According to HSE06 on r²SCAN geometries, an O atom (bonded to 4 Zn; 3.77 Å from the defect) at an O vacancy (charge +2; the missing O was bonded to 1 In and 3 Zn; nearest metals Zn at 2.0 Å, Zn at 2.2 Å, In at 2.4 Å, Zn at 2.7 Å and Zn at 3.3 Å) in amorphous In-Zn oxide (In:Zn = 1:2) (remark: such values missed their lab check; a learned potential made the glass; includes a lasting rearrangement of the glass) has a quadrupole coupling C_Q of ¹⁷O of 2.58 MHz.
According to HSE06-D3(BJ)//r²SCAN+rVV10, the reaction [C5H8N2]H* + RuO4 → [C5H8N2]ORuO2(OH)* at a full inhibitor layer of 1,3-dimethylimidazol-2-ylidene (bound by IMe + H* → C5H9N2*; 0.7 per nm²) on amorphous SiO2 with 4.1 OH per nm² (1.45 nm² cell) (remark: not checked against measurements; one patch of a glass that a learned potential made; the slab has a lower form) has a transition-state energy (relative to the separated reactants) of 0.42 eV, an activation barrier (from the adsorbed state) of 1.04 eV and a reaction energy (from the separated reactants to the adsorbed products) of -2.57 eV.
At the scalar-relativistic ωB97M-V level, an isolated Ga⁰–Ir⁰ atom pair (lowest state found, impact parameter b = 0, vs. Ecm) (remark: not checked against measurements) shows a distance of closest approach (at 300 eV) of 0.891 Å, a distance of closest approach (at 1000 eV) of 0.665 Å and a distance of closest approach (at 3000 eV) of 0.4919 Å.
At the rev-vdW-DF2//r²SCAN+rVV10 level, the reaction O(surface) + 2 HBr(g) → 2 Br(surface) + H2O(g) on initially clean amorphous HfO2 with 0.8 O atoms per nm² each replaced by 2 Br (1.20 nm^2 surface supercell) (remark: not checked against measurements; one patch of a glass that a learned potential made) shows a mean reaction energy (from zero up to this coverage) of -2.50 eV.